Computed values

Q: What does PET-MAD-S 1.6 (machine-learned potential) give for Cu4P8SiSn3 (space group C2)?
A: The elastic Debye temperature is 271.4 K.

Task: estimate the DFT (r2SCAN) result for CoPtB2 (space group C2/m).
Answer: elastic Debye temperature 294.8 K

Task: estimate the DFT (PBEsol) result for BiTaTi2 (space group P4/mmm).
Answer: elastic Debye temperature 314.4 K

Task: estimate the DFT (PBEsol) result for C2MnPtV4 (space group Immm).
Answer: elastic Debye temperature 580.4 K

Q: What does hybrid DFT (HSE06) give for thortveitite-type Cd2O7V2?
A: The elastic Debye temperature is 350.4 K.

Q: What does PET-MAD-S 1.6 (machine-learned potential) give for C2Hf4Si (space group Cmcm)?
A: The elastic Debye temperature is 413.8 K.

Q: What does DFT (PBEsol) give for Mg2Rh3Si (space group Cmmm)?
A: The elastic Debye temperature is 466.3 K.

Task: estimate the EAM (force field) result for Co5NiPdPt5 (space group Cm).
Answer: elastic Debye temperature 292.8 K

Q: What does DFT (PBEsol) give for AlAs4Ga5P2 (space group C2/m)?
A: The elastic Debye temperature is 278.3 K.

Task: estimate the DFT (PBEsol) result for AgGeP3Si (space group Cm).
Answer: elastic Debye temperature 359.9 K

Task: estimate the DFT (PBEsol) result for TaNb2Ru5 (space group Pbam).
Answer: elastic Debye temperature 384.2 K

Q: What does DFT (PBEsol) give for Ba3Cu2Si4 (space group C2/m)?
A: The elastic Debye temperature is 287.2 K.

Q: What does DFT (PBEsol) give for AgAu2GeSr (space group Imm2)?
A: The elastic Debye temperature is 151.4 K.

Q: What does PET-OMAD-S+D3(BJ) (machine-learned potential) give for CaCs2Se4Zn2 (space group C2/m)?
A: The elastic Debye temperature is 207.1 K.

Q: What does SG4 give for Ag2RhZr (space group I4/mmm)?
A: The elastic Debye temperature is 315.7 K.

Q: What does DFT (PBEsol) give for Hf6In5Sb (space group Cmmm)?
A: The elastic Debye temperature is 235.6 K.

Task: estimate the MACE-MPA-0 (machine-learned potential) result for Nb3W13 (space group Amm2).
Answer: elastic Debye temperature 370.0 K

Task: estimate the PET-OMat-S (machine-learned potential) result for Ag2GeS2Te (space group Cmc21).
Answer: elastic Debye temperature 188.1 K

Q: What does DFT (PBEsol) give for Au4Pd3 (space group Immm)?
A: The elastic Debye temperature is 227.4 K.

Task: estimate the PET-OMat-S (machine-learned potential) result for AgCa2MgSr2 (space group P-1).
Answer: elastic Debye temperature 136.2 K

Task: estimate the DFT (r2SCAN) result for AsAu3Ba6P2 (space group Immm).
Answer: elastic Debye temperature 192.8 K

Task: estimate the DFT (PBEsol) result for Br2Cl4Cs2Te (space group I4/mmm).
Answer: elastic Debye temperature 130.0 K

Q: What does DFT (PBEsol) give for CsLuTe2 (space group P63/mmc)?
A: The elastic Debye temperature is 167.4 K.

Task: estimate the DFT (PBEsol) result for AlCoRh2 (space group Fm-3m).
Answer: elastic Debye temperature 417.8 K